monoclinic HfO2 (space group P21/c), Ca on Hf's site next to Ti on Hf's site, charge -1, spin 1/2, about C1 symmetry, nucleus: O with 1 Ti at 1.87 Å, 1 Hf at 2.12 Å and 1 Ca at 2.53 Å, 2.16 Å from the atom with the most spin by HSE (remark: this charge is never the stable one) -> p-projected spin magnetization within the atom's PAW sphere 0.344 electrons
h-BN, beryllium–beryllium complex (Be_B–Be_B), at the measured lattice, charge +1, spin 3/2, about C1 symmetry, nucleus: N with 2 B at 1.42 to 1.44 Å and 1 Be at 1.57 Å, 2.75 Å from the atom with the most spin by HSE -> p-projected spin magnetization within the atom's PAW sphere 0.234 electrons
HfZrO4 (space group Pc), lanthanum–tantalum complex (La_Zr–Ta_Hf), polar orthorhombic phase, Hf and Zr in alternate (001) planes, charge +1, spin 1/2, about C1 symmetry, nucleus: O with 1 O at 2.07 Å, 2 Hf at 2.20 to 2.33 Å and 2 Zr at 2.22 to 2.27 Å, 2.07 Å from the atom with the most spin by HSE (remark: a lower, rearranged state exists) -> p-projected spin magnetization within the atom's PAW sphere 0.345 electrons
alpha-Al2O3 (space group R-3c), Cd on Al's site, charge +1, spin 1, about C3 symmetry, nucleus: O with 4 Al at 1.86 to 1.98 Å, 2.6 Å from the atom with the most spin, mean of 3 alike by HSE -> p-projected spin magnetization within the atom's PAW sphere 0.031 electrons
monoclinic Ga2O3, iron–lithium complex (Fe_Ga–Li_i), charge +1, spin 5/2, on the Ga site with 6 O at a mean 2.00 Å, about C1 symmetry, nucleus: O with 2 Ga at 1.83 to 1.96 Å and 1 Fe at 1.94 Å, 1.94 Å from the atom with the most spin by HSE -> p-projected spin magnetization within the atom's PAW sphere 0.116 electrons
baddeleyite (ZrO2), silicon–tantalum complex (Si_Zr–Ta_Zr), charge 0, spin 1/2, about C1 symmetry, nucleus: O with 3 Zr at 2.07 to 2.17 Å, 2.8 Å from the atom with the most spin by HSE (remark: this charge is never the stable one) -> p-projected spin magnetization within the atom's PAW sphere 0.011 electrons
wurtzite AlN (space group P6_3mc), germanium–hafnium complex (Ge_Al–Hf_Al), charge +1, spin 1/2, about C1 symmetry, nucleus: N with 3 Al at 1.89 to 1.92 Å and 1 Ge at 1.91 Å, 1.91 Å from the atom with the most spin by HSE (remark: this charge is never the stable one) -> p-projected spin magnetization within the atom's PAW sphere 0.058 electrons